Simulation summary

[r2SCAN on HSE06 geometries] wurtzite gallium nitride (P6₃mc, No. 186), (Fᵢ–Ca_Ga) defect complex, charge -1, spin 1/2, about C1 symmetry, nucleus: Ga with 4 N at 1.93 to 1.95 Å, 4.5 Å from the atom with the most spin: quadrupole coupling eQVzz/h of ⁶⁹Ga = -5.46 MHz, net spin on the atom (in its Voronoi cell) = 0.009 electrons
[r2SCAN on HSE06 geometries] β-gallium oxide (C2/m, No. 12), (Zn_Ga–Mg_Ga) defect complex, charge -1, spin 1/2, on the Ga site with 4 O at a mean 1.84 Å and the Ga site with 6 O at a mean 2.00 Å, about C1 symmetry, nucleus: Ga with 4 O at 1.83 to 1.87 Å, 3.36 Å from the atom with the most spin: quadrupole coupling eQVzz/h of ⁶⁹Ga = -17.5 MHz, net spin on the atom (in its Voronoi cell) = -0.002 electrons
[PBEsol on HSE06 geometries] 4H-silicon carbide, (Sc_Si–Ga_Si) defect complex, 4H polytype, charge -1, spin 1/2, on the hexagonal site of Si and the quasi-cubic site of Si, about Cs symmetry, nucleus: Ga with 4 C at 1.98 to 2.00 Å, part of the defect, 2.0 Å from the atom with the most spin: quadrupole coupling eQVzz/h of ⁶⁹Ga = 12.7 MHz, net spin on the atom (in its Voronoi cell) = 0.009 electrons